- Ir(hfac)(CO)$_2$* → Ir(hfac)(CO)* + CO* step on an iridium(111) surface precovered with 11.2 aluminum atoms per nm², 1.61 nm² cell, hfac: hexafluoroacetylacetonate: harmonic transition-state theory on optB88-vdW//rev-vdW-DF2 (remark: the same calculation in rev-vdW-DF2 missed its lab check on clean surfaces' barriers; the surface itself rearranges; it may split as it lands; the search may have missed a lower arrangement of the layer; may be too fast, as any rise to the separated fragments isn't counted) log10 of the rate constant of the forward reaction in s⁻¹ at 200 °C 3.5, log10 of the rate constant of the forward reaction in s⁻¹ at 300 °C 5.1, log10 of the rate constant of the forward reaction in s⁻¹ at 400 °C 6.2
- reaction Ru(PhEt)(chd)* + O* → Ru(cyclo[CH2CHCHCHCHCH])(PhEt)* + OH* on Ru(10-15) precovered with 5.9 O per nm², 1.69 nm² cell, PhEt: ethylbenzene, chd: 1,3-cyclohexadiene: harmonic transition-state theory on optB88-vdW//rev-vdW-DF2 (remark: the same calculation in rev-vdW-DF2 missed its lab check on clean surfaces' barriers; a bond is so stretched that an adsorbate may be little more than its pieces; the layer rearranges into a higher form than its reference, and a lower one may exist; the barrier may be far too high, as the path may not begin at the reactant's lowest pose; the search may have missed a lower arrangement of the layer; a lower path, on which other bonds change too, may exist; only an estimate, as no saddle converged; may be too fast, as any rise to the separated fragments isn't counted) log10 of the forward rate constant in s⁻¹ at 200 °C, per site at unit coverages 0.6, log10 of the forward rate constant in s⁻¹ at 300 °C, per site at unit coverages 3.0, log10 of the forward rate constant in s⁻¹ at 400 °C, per site at unit coverages 4.6